Computed values

Compound	System	Method	Remark	Result
Ru(CH3CH)Cp(CO)2 adsorbed on Ru(10-15)	-	RPBE//rev-vdW-DF2	the same calculation in rev-vdW-DF2 missed its lab check; some starts fell apart, so it may be short-lived	energy of formation from Ru(s), CH4(g), H2O(g) and H2(g) 11.52 eV
Al(CH3CH(CH3)O)(N(CH3)2) adsorbed on Al-terminated Al3Ti(110)	-	RPBE//rev-vdW-DF2	the same calculation in rev-vdW-DF2 missed its lab check	reaction energy of formation from solid aluminum and the gases CH4, H2O, NH3 and H2 3.09 eV
single Cl-for-O substitution in an amorphous oxide with cation composition In:Ga:Zn = 1:2:1	site: O, original neighbors: Ga 1.84 Å, Ga 1.93 Å, In 2.10 Å, Zn 2.30 Å, Fermi level: CBM, reference states: ½Cl2 and ½O2	DD-PBE0	a learned potential made the glass; not checked against measurements; one site in one model; includes a lasting rearrangement of the glass	E_form, charge state +1 2.68 eV
F-for-O substitution in amorphous In-Ga oxide with 1 In to every 1 Ga	at an O site originally bonded to Ga at 1.82 Å, In at 2.03 Å, Ga at 2.11 Å, Fermi level at the conduction band minimum, against ½F2 and ½O2	DD-PBE0	a learned potential made the glass; not checked against measurements; one site in one model; the ion has left its site, so it's more like an interstitial near a neutral vacancy; includes a lasting rearrangement of the glass	E_form, charge state -1 -0.27 eV
acac adsorbed on Ir(111)	acac: acetylacetonate	r²SCAN+rVV10//rev-vdW-DF2	the same calculation in rev-vdW-DF2 missed its lab check	formation energy relative to CH4(g), H2O(g) and H2(g) 4.54 eV
CH2 on Co/Si-terminated CoSi(100) with 15.4 preadsorbed Si atoms per nm²	in-plane cell area 1.17 nm²	r²SCAN+rVV10//rev-vdW-DF2	the same calculation in rev-vdW-DF2 missed its lab check on clean surfaces; the slab's lower magnetic state isn't used	ΔE_form (ref. CH4(g) and H2(g)) 0.06 eV; E_ads − E_ads(clean surface), positive if weaker -0.83 eV
CHCNC adsorbate on the Al/Ir-terminated IrAl(110) facet	-	RPBE//rev-vdW-DF2	the same calculation in rev-vdW-DF2 missed its lab check	formation energy relative to CH4(g), NH3(g) and H2(g) 6.56 eV
CH3C(CH)CH2/Mo(110) adsorption system	-	rev-vdW-DF2	this method missed its lab check	ΔE_form (ref. CH4(g) and H2(g)) 1.84 eV
hole-induced peroxide defect in amorphous InGaZnO4 (self-trapped holes, net charge +2)	located within a few Å of an O atom contributing to the VBM, whose bonds were originally 1.91 Å to Zn and 2.04 and 2.10 Å to In, εF at the CBM, relative to the defect-free host	r²SCAN	a learned potential made the glass; not checked against measurements, and a related check on crystals missed; one site in one model	E_form, charge state +2 2.73 eV
CH3C(CH)CH3/Ni(111) adsorption system	-	rev-vdW-DF2	this method missed its lab check	ΔE_form (ref. CH4(g) and H2(g)) 2.70 eV
H interstitial near the amorphous HfO2/amorphous InGaZnO4 interface	5.8 Å into the amorphous InGaZnO4 from interface 2, bonded to 1 O at charge +1, bonded to 1 O at charge -1, Fermi level at the VBM of amorphous InGaZnO4, against H2 molecules	HISS	one site in one model; the H stays a proton, with its electrons on the stack's own atoms; not checked against measurements	E_form(q = -1) 3.97 eV
SiI–TiSi2(131) adsorption system (Strukturbericht C54 substrate, Si/Ti termination, Miller indices in the a < b < c setting)	-	r²SCAN+rVV10//rev-vdW-DF2	the same calculation in rev-vdW-DF2 missed its lab check; the surface itself rearranges; some starts fell apart, so it may be short-lived	formation energy relative to SiH4(g), HI(g) and H2(g) -1.81 eV
Mo((CH3)3CN)2(HN(CH3)2)N adsorbed on Mo/N-terminated β-Mo2N(001)	-	r²SCAN+rVV10//rev-vdW-DF2	the same calculation in rev-vdW-DF2 missed its lab check; the program warned about an electronic state	energy of formation from Mo(s), CH4(g), NH3(g) and H2(g) 5.25 eV
SiHCl2 on Si-terminated tetragonal MoSi2(112) with 19.4 preadsorbed Mo atoms per nm²	in-plane cell area 1.24 nm²	optB88-vdW//rev-vdW-DF2	the same calculation in rev-vdW-DF2 missed its lab check on clean surfaces; a pose with a barely broken bond is lower; an adsorbed state may be short-lived	formation energy relative to HCl(g), SiH4(g) and H2(g) -4.19 eV
F on O's site in amorphous Ga2O3	at an O site originally bonded to Ga at 1.86 Å, Ga at 1.86 Å, Ga at 1.89 Å, Fermi level at the conduction band minimum, against ½F2 and ½O2	HSE	a learned potential made the glass; not checked against measurements; one site in one model; may include the glass's own relaxation	E_form, charge state +1 0.75 eV; E_form, charge state -1 0.66 eV
interstitial F in amorphous In-Zn oxide (In:Zn = 1:3)	at a site where it rests at charge -1 as a fluoride ion, with F bonded to Zn at 2.06 Å, Zn at 2.10 Å, Fermi level at the conduction band minimum, against ½F2	DD-PBE0	a learned potential made the glass; not checked against measurements; one site in one model	E_form, charge state -1 -2.80 eV
CH3NC(CH3)NCH2O adsorbed on Cu(111)	-	rev-vdW-DF2	this method missed its lab check	ΔE_form (ref. CH4(g), NH3(g), H2O(g), H2(g)) 4.54 eV
cyclic adsorbate cyclo[CH(O)CHCHCHCHCH] on a Rh(211) slab	-	rev-vdW-DF2	this method missed its lab check	formation energy relative to H2O(g), CH4(g) and H2(g) 5.04 eV
N-for-O substitution in amorphous Ga-Zn oxide with 5 Ga to every 1 Zn	at an O site with original Ga–O bond lengths of 1.87, 1.93 and 1.95 Å, EF at the CBM, referenced to ½N2 and ½O2	HISS	a learned potential made the glass; not checked against measurements, and a related check on crystals missed; one site in one model	E_form, charge state +1 6.81 eV; E_form, charge state -1 3.13 eV
SiBrCl2 surface species on a Mo3Si(110) slab with silicon termination	-	r²SCAN+rVV10//rev-vdW-DF2	the same calculation in rev-vdW-DF2 missed its lab check	ΔE_form (ref. HCl(g), SiH4(g), HBr(g), H2(g)) -3.88 eV
single Cl-for-O substitution in an amorphous oxide with cation composition In:Ga:Zn = 3:1:1	parent site O, CN = 4: Ga 1.87 Å, In 2.18 Å, In 2.25 Å, In 2.30 Å, Fermi level: CBM, references: ½Cl2, ½O2	r²SCAN	a learned potential made the glass; not checked against measurements; one site in one model	E_form, charge state +1 2.34 eV
CHNH2 adsorbate on the Al/Rh-terminated RhAl(110) facet	-	RPBE//rev-vdW-DF2	the same calculation in rev-vdW-DF2 missed its lab check	formation energy relative to CH4(g), NH3(g) and H2(g) 1.81 eV
SiHCl adsorbate on the Si/Ti-terminated Ti5Si3(0001) facet	-	optB88-vdW//rev-vdW-DF2	the same calculation in rev-vdW-DF2 missed its lab check; the program warned about an electronic state	formation energy relative to SiH4(g), HCl(g) and H2(g) -2.58 eV
CH2CHCH2/PtSi(011), Si-terminated, axes b < a < c	-	RPBE//rev-vdW-DF2	the same calculation in rev-vdW-DF2 missed its lab check	ΔE_form (ref. CH4(g) and H2(g)) 2.68 eV